{"formula": "added helium atom in amorphous Ta36Si14N50", "case": "in one cell, at the most stable site, with nearby atoms N 2.31, Ta 2.34, N 2.35, N 2.44, N 2.45, Ta 2.73 Å away", "xc": "r²SCAN", "remark": "a most stable site has a host atom moved to another place, and a lower one may have been missed; a learned potential made the glass", "ω_min of the three He vibrational modes in the frozen-host approximation [cm⁻¹]": 298, "ν2 of He (fixed host, ν1 ≤ ν2 ≤ ν3) [cm⁻¹]": 348, "highest of the three He vibrational frequencies with host atoms fixed [cm⁻¹]": 557}